Computed values

one Rh atom on free-standing pristine monolayer 1H-TaS2
functional: RPBE on rev-vdW-DF2 geometries
remark: not checked against measurements
barrier to cross the sheet from its most stable binding site: 2.92 eV

Cr adatom on free-standing 1L 1H-MoTe₂ with one V_Mo point defect
functional: rev-vdW-DF2 on r2SCAN+rVV10 geometries
remark: not checked against measurements; leaving the opening costs more
barrier to cross the sheet from its most stable binding site: 4.92 eV

one V atom on substrate-free monolayer 1H-WSe₂ with one vacant W site
functional: RPBE on r2SCAN+rVV10 geometries
remark: not checked against measurements; leaving the opening costs more
barrier to cross the sheet from its most stable binding site: 6.13 eV

In adatom on free-standing 1L 1H-MoS₂ with one V_Mo point defect
functional: rev-vdW-DF2 on r2SCAN+rVV10 geometries
remark: not checked against measurements; leaving the opening costs more
barrier to cross the sheet from its most stable binding site: 1.18 eV

single V atom on freestanding pristine monolayer 1H-MoTe₂
functional: r2SCAN+rVV10
remark: not checked against measurements; assumes that the spin changes freely
barrier to cross the sheet from its most stable binding site: 3.19 eV

1T-PtS₂ monolayer, free-standing, with adjacent upper-face and lower-face S vacancies at minimum separation and one Ta atom
functional: r2SCAN+rVV10
remark: not checked against measurements; may not be converged; the empty opening is metastable; a lower state that displaces an atom of the sheet isn't counted
barrier to cross the sheet from its most stable binding site: 1.71 eV

isolated Nb atom on defective free-standing ML GaS (one V_S, upper face)
functional: r2SCAN+rVV10
remark: not checked against measurements; the atom pulls one of the sheet's from its place; leaving the opening costs more
barrier to cross the sheet from its most stable binding site: 3.11 eV

isolated Ir atom on suspended pristine bilayer SiO₂ (hexagonal)
functional: r2SCAN+rVV10
remark: not checked against measurements; the top is a crossing of two electronic states; assumes that the spin changes freely
barrier to cross the sheet from its most stable binding site: 1.26 eV

one Pt atom on free-standing monolayer 1H-MoS2 with a vacancy of one Mo and three of its S neighbours (cut from the upper face)
functional: RPBE on r2SCAN+rVV10 geometries
remark: not checked against measurements; leaving the opening costs more
barrier to cross the sheet from its most stable binding site: 1.73 eV

one Ir atom on free-standing monolayer 1H-MoSe2 with O in place of one Se of the upper face
functional: r2SCAN+rVV10
remark: not checked against measurements
barrier to cross the sheet from its most stable binding site: 1.60 eV

Zn single atom + V_Se(top) in free-standing 1H-WSe₂ monolayer
functional: RPBE on r2SCAN+rVV10 geometries
remark: not checked against measurements
barrier to cross the sheet from its most stable binding site: 4.28 eV

Sc adatom on free-standing 1L 1H-WSe₂ with one V_W point defect
functional: RPBE on r2SCAN+rVV10 geometries
remark: not checked against measurements; leaving the opening costs more
barrier to cross the sheet from its most stable binding site: 4.43 eV